Simulation summary

We ran r2SCAN with semicore states on the 98 O atoms in In-Ga-Zn oxide (amorphous, 2:2:1 metal atomic ratio) (pristine, quenched model 3) (remark: such values missed their lab check; a learned potential made the glass) and found that its mean size of the quadrupole coupling C_Q of ¹⁷O (over all) is 3.86 MHz, its mean size of the quadrupole coupling C_Q of ¹⁷O (over the 54 bonded to 3 metals) is 4.92 MHz, its mean size of the quadrupole coupling C_Q of ¹⁷O (over the 41 bonded to 4 metals) is 2.57 MHz and its mean size of the quadrupole coupling C_Q of ¹⁷O (over the 3 bonded to 5 metals) is 2.42 MHz.
When an amorphous ternary oxide containing indium and gallium in a mole ratio of 3 to 1 (undefected) is calculated with r2SCAN with semicore states (remark: such values missed their lab check; a learned potential made the glass), the mean size of the quadrupole coupling C_Q of ¹⁷O (mean over 4 quenched samples) is 3.56 MHz, the mean size of the quadrupole coupling C_Q of ¹⁷O (lowest of 4 quenched samples) is 3.40 MHz, the mean size of the quadrupole coupling C_Q of ¹⁷O (highest of 4 quenched samples) is 3.67 MHz, the scatter (1σ) of the mean size of the quadrupole coupling C_Q of ¹⁷O (over 4 quenched samples) is 0.13 MHz, the mean size of the quadrupole coupling C_Q of ⁷¹Ga (mean over 4 quenched samples) is 17.7 MHz and the mean size of the quadrupole coupling C_Q of ⁷¹Ga (lowest of 4 quenched samples) is 16.4 MHz.
We ran HSE06 on r2SCAN geometries on the 96 O atoms in a-InGaZnO4 at a low density of 5.24 g/cm³ (pristine, quenched model 7) (remark: such values missed their lab check; a learned potential made the glass) and found that its mean size of the quadrupole coupling C_Q of ¹⁷O (over all) is 4.38 MHz, its mean size of the quadrupole coupling C_Q of ¹⁷O (over the 67 bonded to 3 metals) is 5.09 MHz and its mean size of the quadrupole coupling C_Q of ¹⁷O (over the 29 bonded to 4 metals) is 2.75 MHz.